Simulation summary

With AFQMC on cohesion (with the RPA's size correction), we obtain for rubidium thallium oxide (RbTlO₂) in I4̄2d, no. 122 an AFQMC atomization energy per atom of 3.26 eV/atom and a proportion of the cohesion energy arising from correlation effects of 60 %.
Calculations on Mg₂TiNbO₅N in P1, no. 1 with AFQMC on cohesion (with the RPA's size correction) yield an AFQMC atomization energy per atom of 6.05 eV/atom and a proportion of the cohesion energy arising from correlation effects of 40 %.
Calculations on potassium beryllium phosphide (KBe₄P₃) in P4/mmm, no. 123 with AFQMC on cohesion (with the RPA's size correction) yield an AFQMC atomization energy per atom of 3.66 eV/atom and a proportion of the cohesion energy arising from correlation effects of 37 %.
With AFQMC on cohesion (with the RPA's size correction), we obtain for cesium mercury sulfide (Cs₂HgS₂) in C2/m, no. 12 an AFQMC atomization energy per atom of 2.62 eV/atom and a proportion of the cohesion energy arising from correlation effects of 45 %.
With AFQMC on cohesion (with the RPA's size correction), we obtain for MgBeAlNbN₄ in Pc, no. 7 an AFQMC atomization energy per atom of 5.61 eV/atom and a proportion of the cohesion energy arising from correlation effects of 42 %.
With AFQMC on cohesion (with the RPA's size correction), we obtain for wurtzite InP an AFQMC atomization energy per atom of 3.40 eV/atom and a proportion of the cohesion energy arising from correlation effects of 48 %. In experiments on InP (F-43m), the cohesive energy is 3.48 eV per atom.
Calculations on MoB₂O₆ in P1, no. 1 with AFQMC on cohesion (with the RPA's size correction) yield an AFQMC atomization energy per atom of 6.09 eV/atom and a proportion of the cohesion energy arising from correlation effects of 40 %.
With AFQMC on cohesion (with the RPA's size correction), we obtain for Zn₂PN₃ in Cc, no. 9 an AFQMC atomization energy per atom of 4.00 eV/atom and a proportion of the cohesion energy arising from correlation effects of 52 %.